DFT results

With r²SCAN, from the elastic constants, we obtain for α-aluminum fluoride in R-3c, rhombohedral a vL (polycrystal) of 6.56 km s⁻¹, a S-wave velocity VS of the polycrystalline aggregate of 4.63 km s⁻¹ and a ΘD (elastic) of 670 K.

With r²SCAN, from the elastic constants, we obtain for Ra2SiO4 in Pnma, orthorhombic a vL (polycrystal) of 4.08 km s⁻¹, a S-wave velocity VS of the polycrystalline aggregate of 2.21 km s⁻¹ and a ΘD (elastic) of 284 K.

Calculations on TlBiO3 in R3c with r²SCAN, from the elastic constants yield a vL (polycrystal) of 3.07 km s⁻¹, a S-wave velocity VS of the polycrystalline aggregate of 1.24 km s⁻¹ and a ΘD (elastic) of 149 K.

With r²SCAN, from the elastic constants, we obtain for takedaite (calcium orthoborate) a vL (polycrystal) of 6.90 km s⁻¹, a S-wave velocity VS of the polycrystalline aggregate of 3.52 km s⁻¹ and a ΘD (elastic) of 502 K.

Calculations on KNaNi2O4 in P1, triclinic with r²SCAN+U, from the elastic constants yield a vL (polycrystal) of 4.78 km s⁻¹, a S-wave velocity VS of the polycrystalline aggregate of 2.33 km s⁻¹ and a ΘD (elastic) of 295 K.

With r²SCAN, from the elastic constants, we obtain for GaSCl in P213, cubic a vL (polycrystal) of 2.40 km s⁻¹, a S-wave velocity VS of the polycrystalline aggregate of 1.50 km s⁻¹ and a ΘD (elastic) of 162 K.

With r²SCAN, from the elastic constants, we obtain for LaCuO2 in P63/mmc, hexagonal a vL (polycrystal) of 5.17 km s⁻¹, a S-wave velocity VS of the polycrystalline aggregate of 2.22 km s⁻¹ and a ΘD (elastic) of 274 K.

With r²SCAN, from the elastic constants, we obtain for Be5Si2N6 in Pmma a vL (polycrystal) of 12.81 km s⁻¹, a S-wave velocity VS of the polycrystalline aggregate of 8.02 km s⁻¹ and a ΘD (elastic) of 1327 K.

With r²SCAN, from the elastic constants, we obtain for Li2Ca8O9 in R-3m, rhombohedral a vL (polycrystal) of 8.24 km s⁻¹, a S-wave velocity VS of the polycrystalline aggregate of 4.98 km s⁻¹ and a ΘD (elastic) of 698 K.

Calculations on cesium metagermanate (Cs2GeO3) in C2/m, monoclinic with r²SCAN, from the elastic constants yield a vL (polycrystal) of 2.98 km s⁻¹, a S-wave velocity VS of the polycrystalline aggregate of 1.35 km s⁻¹ and a ΘD (elastic) of 155 K.

Calculations on CsScBr4 in P21/c, monoclinic with r²SCAN, from the elastic constants yield a vL (polycrystal) of 2.02 km s⁻¹, a S-wave velocity VS of the polycrystalline aggregate of 1.19 km s⁻¹ and a ΘD (elastic) of 114 K.

Calculations on K2CuVSe2S2 in Fdd2, orthorhombic with r²SCAN, from the elastic constants yield a vL (polycrystal) of 3.35 km s⁻¹, a S-wave velocity VS of the polycrystalline aggregate of 1.86 km s⁻¹ and a ΘD (elastic) of 200 K.